Computed values

We ran DFT-HSE06 on Sc3Ni2Al (#123) (remark: without LO-TO splitting) and found that its highest zone-center phonon is 314 cm⁻¹.
We ran EAM (force field) on MoCoPd2 (P4/mmm) (remark: without LO-TO splitting) and found that its highest zone-center phonon is 228 cm⁻¹.
We ran PET-OMat-S (machine-learned potential) on Ti3Re4Si (Pmmm) (remark: without LO-TO splitting) and found that its highest zone-center phonon is 326 cm⁻¹.
We ran PET-OMat-S (machine-learned potential) on SnSi7C2 (#44) (remark: without LO-TO splitting) and found that its highest zone-center phonon is 744 cm⁻¹.